First-principles data

W2MoSi6 [#12] (under biaxial strain of +1% in the (010) plane, other dimensions fixed) was studied in r2SCAN meta-GGA (remark: without LO-TO splitting), where its highest-frequency Γ mode without LO–TO splitting equals 436 1/cm.
CuAl5 [P-3m1] (-3% uniaxial strain along [0001]) was studied in MACE-MPA-0 (machine-learned potential) (remark: without LO-TO splitting), where its highest-frequency Γ mode without LO–TO splitting equals 288 1/cm.